We ran DFT (PBEsol) on a neutral S vacancy (3-fold site) in Sr2MgB2S6 (C2/m) (33-atom cell) and found that its average outward displacement of the defect's nearest neighbors is 0.019 angstrom and its maximum atomic displacement in the host lattice is 0.704 angstrom.
We ran DFT (PBE) on a neutral Sb-on-P antisite in Al2PSb (P-4m2) (32-atom cell) and found that its average outward displacement of the defect's nearest neighbors is 0.223 angstrom and its maximum atomic displacement in the host lattice is 0.223 angstrom.
When the Va_Ga^{0} defect (site 1 of 2) in GaN3Sc2 (P3m1, trigonal) (36 atoms/cell) is calculated with DFT (PBE), the average outward displacement of the defect's nearest neighbors is 0.487 angstrom and the maximum atomic displacement in the host lattice is 0.567 angstrom.
We ran rev-vdW-DF2 on a neutral Mo-on-Nb antisite in NbMoSSe3 (P3m1) (24-atom cell) and found that its average outward displacement of the defect's nearest neighbors is -0.037 angstrom and its maximum atomic displacement in the host lattice is 0.062 angstrom.